DFT results

Formula; Space group; Theory; Result
rhombohedral Al2Ti3; R-3m; r2SCAN; "density 3.98 g/cm³; energy above competing phases 32 meV/atom; cohesive energy 4.60 eV/atom; states at Fermi level 0.51 per eV per atom"
orthorhombic PbCa3S4; Pmmm; r2SCAN+rVV10; "density 3.97 g/cm³; energy above competing phases 18 meV/atom; cohesive energy 4.76 eV/atom"
WAlSi; Fdd2; r2SCAN; "density 9.33 g/cm³; energy above competing phases 21 meV/atom; cohesive energy 5.64 eV/atom; states at Fermi level 0.42 per eV per atom"
cubic Zn3MgS4; P-43m; r2SCAN; "density 3.57 g/cm³; energy above competing phases 18 meV/atom; cohesive energy 3.37 eV/atom"
cubic CoCu2O4; Fd-3m; r2SCAN+U; "density 5.91 g/cm³; energy above competing phases 19 meV/atom; states at Fermi level 0.06 per eV per atom"
SrPtCd; Pnma; r2SCAN; "density 9.01 g/cm³; energy above competing phases -32 meV/atom; cohesive energy 3.60 eV/atom; states at Fermi level 0.34 per eV per atom"
monoclinic Ti3CO3; P21/m; r2SCAN; "density 4.54 g/cm³; energy above competing phases 27 meV/atom; cohesive energy 6.86 eV/atom; states at Fermi level 0.25 per eV per atom"
tetragonal ZrSc3O; P4/mmm; r2SCAN+rVV10; "density 4.30 g/cm³; energy above competing phases 112 meV/atom; cohesive energy 5.50 eV/atom; states at Fermi level 1.04 per eV per atom"